Crystal  Space group  System  Functional  Remark  Result
α-Al2O3  R-3c, No. 167  complex of a Si atom occupying an Al lattice site and H in an interstitial position, N↑ − N↓ equivalent to 1 μB at q = +1 and 0 μB at q = 0, higher-lying local minimum at q = 0  r2SCAN meta-GGA  one charge is never the lowest (negative U); such energies were too low in their lab check  classical (Franck-Condon) emission energy for radiative electron capture at charge +1 1.06 eV; E_opt (vertical), electron photoionization to the conduction band from charge 0 5.76 eV; vertical photoluminescence energy for hole capture at charge 0 1.39 eV; vertical absorption energy for exciting a valence band electron to the defect at charge +1 6.09 eV
monoclinic HfO2  P21/c  vacancy of O next to interstitial H, on the O site with 3 Hf neighbours at a mean 2.08 Å, net spin 0 μB at charge +3 and 1 μB at charge +2  r2SCAN meta-GGA  one charge is never the lowest (negative U); the pair isn't bound at some charges; the host also self-traps holes; such energies were too low in their lab check  vertical photoluminescence energy for hole capture at charge +2 1.54 eV; vertical absorption energy for exciting a valence band electron to the defect at charge +3 3.92 eV
beta-Ga2O3  -  complex of an Al atom occupying a Ga lattice site and an O vacancy defect, mean bond lengths 1.91 Å to the 3 Ga neighbours of the O site and 2.00 Å to the 6 O neighbours of the Ga site, net magnetization 1 μB at charge +1 and 0 μB at charge 0, metastable configuration of charge 0  HSE06 hybrid DFT  one charge is never the lowest (negative U); the pair isn't bound at some charges; the host also self-traps holes; such energies were too low in their lab check  vertical photoluminescence energy for hole capture at charge 0 0.99 eV; vertical absorption energy for exciting a valence band electron to the defect at charge +1 4.07 eV
A-type La2O3  -  Fe atom occupying a La lattice site, N↑ − N↓ equivalent to 6 μB at q = +3 and 7 μB at q = +2, higher-lying local minimum at q = +3  r2SCAN meta-GGA  the same atoms are lower as another defect; may be a broken-symmetry spin state; the spin is unsure; a lower electronic state was found; such energies were too low in their lab check  classical (Franck-Condon) emission energy for radiative electron capture at charge +3 2.78 eV
4H-SiC  P6_3mc, No. 186  complex of a F atom occupying a C lattice site and a C vacancy defect, C(k) and C(k) sites, total magnetization 1 μ_B (q = +2) and 0 μ_B (q = +1), metastable structure at q = +1  HSE06 hybrid DFT  such energies were too low in their lab check  classical (Franck-Condon) emission energy for radiative electron capture at charge +2 1.29 eV; E_opt (vertical), electron photoionization to the conduction band from charge +1 2.27 eV; vertical photoluminescence energy for hole capture at charge +1 0.87 eV; vertical absorption energy for exciting a valence band electron to the defect at charge +2 1.85 eV
monoclinic ZrO2  -  Tc atom occupying a Zr lattice site, μ_tot(q = -1) = 2 μB, μ_tot(q = -2) = 1 μB  HISS  the spin is unsure; the host also self-traps holes; such values missed their lab check  vertical photoluminescence energy for hole capture at charge -2 4.49 eV
ordered Hf0.5Zr0.5O2  Pc, No. 7  Ag atom occupying a Hf lattice site, μ_tot(q = 0) = 1 μB, μ_tot(q = -1) = 0 μB  DD-r2SCAN  the host also self-traps holes; such values missed their lab check  vertical photoluminescence energy for hole capture at charge -1 0.52 eV; vertical absorption energy for exciting a valence band electron to the defect at charge 0 2.84 eV
GaN  -  complex of a B atom occupying a Ga lattice site and a Fe atom occupying a Ga lattice site, μ_tot(q = +1) = 4 μB, μ_tot(q = 0) = 5 μB  r2SCAN meta-GGA  may be a broken-symmetry spin state; such energies were too low in their lab check  classical (Franck-Condon) emission energy for radiative electron capture at charge +1 1.22 eV; vertical absorption energy for exciting a valence band electron to the defect at charge +1 1.15 eV